DFT results

the reaction Ru(C6H6)(tmm)* → Ru(tmm)* + C6H6* on Ru(0001) precovered with 7.5 CO per nm², 1.59 nm² cell, tmm: trimethylenemethane by rev-vdW-DF2 (remark: DFT didn't follow the whole path) => ruthenium-carbon distance in the activated complex (bond being broken) 2.20 Å, absolute value of the transition-state imaginary frequency, frozen slab 46 cm-1, net Bader charge of the adsorbate at the transition state 0.25 e, ΔZPE‡ (forward) -0.03 eV